Hf₅Al₂C₃ (R3̄m, no. 166) by DFT (LDA) → density of states within about 0.2 eV of the Fermi level 0.270 states/eV per atom
GeZrO₄ (P2₁/m, no. 11), +2% axial strain in the [010] direction by TPSS → theoretical band gap 3.82 eV
TiSnS2Se2 (Cm), -1.2% uniaxial strain along [100] by DFT-PBE → lattice constant a 12.56 Å, lattice constant b 7.682 Å, lattice constant c 7.129 Å, density 4.458 g/cm³, mean distance to the nearest neighbour 2.489 Å, shortest distance from S to its first shell of neighbours 2.321 Å
NaCuHgTe₂ (P4̄m2, no. 115) by PET-OMat-S (machine-learned potential) → volume 29.5 Å³ per atom